DFT results

Within RPBE ΔSCF on r²SCAN+rVV10 geometries, a surface Co atom (bonded to 7 Si, and to I of the adsorbate; 0.5 Å below the adsorbate-free surface's top heavy atom; one of 2 alike) beside reacted SiH2I2 (split into SiH2 (on Co and Si) and 2 × I (on Co and Si)) on bare CoSi2(111), ending in a Si-Co-Si trilayer (coverage 0.91 per nm²) (remark: its lab check passed, but had no case like this; its calibration, in a metal, may not carry over; other products may be lower) is found to have a Co 2p3/2 binding energy (referenced to the Fermi level, calibrated to one measured line) of 778.42 eV.
Within RPBE ΔSCF on r²SCAN+rVV10 geometries, a surface Co atom (bonded to 9 Co, and to N and Si of the adsorbate; 0.2 Å above the adsorbate-free surface's top heavy atom; one of 2 alike) beside reacted SiH(NMe2)3 (split into C6H18N3Si (on Co) and H (on Co)) on bare Co(0001) (coverage 1.19 per nm²) (remark: its lab check passed, but had no case like this; its calibration, in a metal, may not carry over; other products may be lower; about the mean of a spin-split line) is found to have a Co 2p3/2 binding energy (referenced to the Fermi level, calibrated to one measured line) of 778.22 eV.